GdAl2GaO6 in Cm by PBEsol (remark: doubtful: the cell and its end members may not have kept one structure) → energy of mixing ΔE_mix (reference states: AlGaO3 and GdAlO3, both in space group C2/m) 92.23 meV per atom